Relaxed structures from a DFT study of the aqueous cleavage of the Si-O bond of Si(OH)3-OC(O)CH3 (a cluster model of deposited SiO2) by water (helped by H3PO4); 3 further explicit waters

They can include metastable forms and fragments. Learned potentials proposed many of the starting structures.

The reactants' complex (2 C, 17 H, 13 O, 1 P and 1 Si atoms, singlet), relaxed in B3LYP-D4 in a continuum of water:
34
pbc="F F F"
C 2.446 0.79 -1.213
C 1.498 1.806 -0.661
O 0.992 2.717 -1.292
O 1.223 1.627 0.646
Si 0.07 2.498 1.537
O 0.438 4.079 1.6
O 0.216 1.977 3.056
O -1.376 2.249 0.848
O -1.411 -2.733 -3.199
O 0.022 -2.055 0.089
P -1.44 -1.501 0.171
O -2.28 -2.488 -0.714
O -2.009 -1.392 1.537
O -1.455 -0.085 -0.527
O -0.643 -0.077 -2.953
O -0.37 -0.581 3.526
O 1.684 -1.002 1.734
H 3.353 0.75 -0.591
H 2.701 1.026 -2.252
H 1.968 -0.201 -1.159
H 0.39 4.602 0.785
H -0.039 1.041 3.285
H -1.504 1.41 0.344
H -2.084 -2.957 -3.863
H 0.709 -1.629 0.728
H -0.636 -0.9 4.401
H -1.966 -2.619 -1.661
H -0.713 -3.401 -3.304
H 0.316 0.03 -3.047
H -0.828 -1.015 -3.193
H 1.749 -0.081 1.417
H -1.047 -0.907 2.878
H 1.111 -0.936 2.532
H -1.086 -0.041 -1.487

The products' complex (2 C, 17 H, 13 O, 1 P and 1 Si atoms, singlet), relaxed in B3LYP-D4 in a continuum of water:
34
pbc="F F F"
C 2.649 2.106 1.384
C 2.033 1.022 0.557
O 1.525 1.413 -0.578
O 1.983 -0.152 0.96
Si -0.875 -0.204 2.993
O 0.691 -0.449 3.374
O -1.639 -1.441 2.273
O -1.564 0.083 4.445
O 1.168 -2.356 -0.125
O -2.469 -0.849 -2.38
P -1.401 -0.49 -1.282
O -0.102 -0.037 -1.918
O -1.262 -1.691 -0.361
O -2.074 0.714 -0.492
O -2.735 0.809 -4.385
O -1.015 1.065 1.936
O 1.635 -2.003 -2.627
H 3.05 2.91 0.753
H 1.846 2.53 2.012
H 3.422 1.694 2.044
H 1.326 -0.411 2.626
H -1.538 -1.563 1.29
H -2.529 0.136 4.503
H 1.479 -2.335 -1.101
H 1.523 -1.495 0.278
H -2.554 -0.192 -3.143
H 0.939 0.724 -1.065
H 0.147 -2.177 -0.193
H -1.872 1.099 -4.723
H -3.18 1.629 -4.113
H -1.66 0.91 0.395
H -0.478 1.862 2.071
H 2.506 -1.639 -2.847
H 1.027 -1.223 -2.56

An intermediate (2 C, 17 H, 13 O, 1 P and 1 Si atoms, singlet), relaxed in B3LYP-D4 in a continuum of water:
34
pbc="F F F"
C 3.035 2.867 1.884
C 2.353 1.678 1.267
O 2.617 1.315 0.097
O 1.475 1.089 2.004
Si 0.273 -0.347 1.72
O -0.915 0.853 1.662
O 0.851 -1.004 3.133
O 0.982 -0.72 0.249
O -0.94 -1.6 1.575
O -2.514 -2.085 -2.908
P -1.872 -1.231 -1.772
O -2.142 0.216 -2.043
O -0.344 -1.596 -1.768
O -2.48 -1.733 -0.421
O -1.197 2.098 -0.64
O 1.04 2.658 -1.739
O -2.329 -4.664 -2.714
H 3.914 3.164 1.301
H 3.315 2.649 2.925
H 2.315 3.702 1.903
H -1.815 0.506 1.76
H 1.598 -0.53 3.526
H -2.8 -4.998 -1.933
H -1.857 -1.692 0.413
H -0.649 -2.488 1.827
H -2.438 -3.095 -2.812
H -1.591 1.333 -1.216
H 1.673 -0.064 -0.031
H -0.29 2.356 -1.058
H -1.033 1.702 0.274
H 1.245 3.606 -1.749
H 1.725 2.246 -1.166
H 0.2 -1.257 -0.97
H -1.406 -4.935 -2.58

An intermediate (2 C, 17 H, 13 O, 1 P and 1 Si atoms, singlet), relaxed in B3LYP-D4 in a continuum of water:
34
pbc="F F F"
C 3.382 2.152 1.588
C 2.59 1.026 0.993
O 2.847 0.556 -0.132
O 1.616 0.586 1.733
Si 0.333 -0.673 1.484
O -0.802 0.514 1.249
O 0.6 -1.285 2.996
O 1.005 -1.308 0.104
O -0.953 -2.064 1.334
O -2.472 -2.366 -3.279
P -1.843 -1.535 -2.071
O -2.037 -0.088 -2.44
O -0.31 -1.949 -2.115
O -2.435 -1.969 -0.747
O -0.87 1.693 -1.109
O 1.459 1.874 -2.17
O -3.409 -0.063 0.97
H 4.212 2.438 0.932
H 3.762 1.85 2.576
H 2.712 3.012 1.744
H -1.77 0.276 1.236
H 1.268 -0.812 3.514
H -3.844 0.688 0.538
H -1.558 -2.081 0.508
H -1.501 -2.239 2.117
H -2.472 -3.33 -3.148
H -1.366 0.962 -1.671
H 1.767 -0.759 -0.213
H 0.069 1.799 -1.512
H -0.773 1.312 -0.179
H 1.774 2.786 -2.274
H 2.077 1.456 -1.532
H 0.196 -1.738 -1.275
H -3.251 -0.72 0.252

The products' complex (2 C, 17 H, 13 O, 1 P and 1 Si atoms, singlet), relaxed in B3LYP-D4 in a continuum of water:
34
pbc="F F F"
C 2.815 1.917 1.516
C 2.192 0.871 0.645
O 1.659 1.324 -0.463
O 2.147 -0.322 0.971
Si -0.648 -0.487 3.128
O 0.935 -0.764 3.381
O -1.493 -1.72 2.483
O -1.227 -0.181 4.622
O 1.315 -2.699 -0.03
O -2.323 -1.101 -2.247
P -1.264 -0.694 -1.185
O 0.031 -0.211 -1.767
O -1.069 -1.958 -0.281
O -1.986 0.385 -0.296
O -2.619 0.462 -4.233
O -0.856 0.769 2.068
O -0.078 1.367 -4.03
H 3.235 2.736 0.917
H 2.013 2.334 2.15
H 3.577 1.471 2.167
H 1.527 -0.68 2.6
H -1.428 -1.877 1.517
H -2.184 -0.099 4.745
H 1.735 -2.932 -0.873
H 1.704 -1.829 0.233
H -2.475 -0.454 -3.043
H 1.092 0.635 -0.945
H -0.087 -2.32 -0.23
H -1.721 0.887 -4.274
H -3.243 1.182 -4.052
H -1.539 0.598 0.577
H -0.324 1.575 2.167
H 0.063 0.803 -3.234
H 0.522 1.01 -4.704
